Computed values

DFT-r2SCAN run on GaAl2B2N5 [Imm2] finished: formation enthalpy = -1.0 eV atom⁻¹